First-principles data

Crystal	Space group	Case	Method	Remark	Highest phonon wavenumber at q = 0 (without LO–TO splitting) [cm^-1]
CuZrP2	P4/nmm	-	PET-OMat-S (machine-learned potential)	without LO-TO splitting	351
C12H14N4O6Cd	P-1	-	rVV10	without LO-TO splitting	3300
HfPt2S6	P-31m	-	rev-vdW-DF2	without LO-TO splitting	335
MnFe2Pt2Co	P4/mmm	-	PET-OMat-S (machine-learned potential)	without LO-TO splitting	245
Lu4Pd5In	P4/mmm	-	SevenNet-l3i5 (machine-learned potential)	without LO-TO splitting	133
UReB3	P6_3/mmc	+3.6% (0001) biaxial strain	SevenNet-l3i5 (machine-learned potential)	without LO-TO splitting	768
Ta2MoCo8Ni	P3m1	-	PET-OMat-S (machine-learned potential)	without LO-TO splitting	390
SrNiHgGa2	P4/mmm	-	SevenNet-0 (machine-learned potential)	without LO-TO splitting	283
MgSn2Sb2	Cmc21	-	PET-MAD-S 1.6 (machine-learned potential)	without LO-TO splitting	211
CaSc2Te4	I422	-	PET-OMat-S (machine-learned potential)	without LO-TO splitting	255
ScB4Sb5	I-4	-	PET-MAD-S 1.6+D3(BJ) (machine-learned potential)	without LO-TO splitting	540
Ni3FePt4	P4/mmm	-	PBEsol	without LO-TO splitting	262
Cd2Cu2PAs	P-6m2	-	PET-MAD-S 1.6 (machine-learned potential)	without LO-TO splitting	263
K3AlF6	I4/mmm	-	PET-MAD-S 1.6 (machine-learned potential)	without LO-TO splitting	635
VNi3Se4	P-42m	-	PET-OMat-S (machine-learned potential)	without LO-TO splitting	324
AuAlSiSe4	I-4	-	SevenNet-0 (machine-learned potential)	without LO-TO splitting	371